r²SCAN predicts that the amorphous HfO2/Rh3Mg interface (remark: a learned potential made the glass; this method failed a lab check: effective work function on HfO₂) has a metal gate effective work function of 4.08 eV.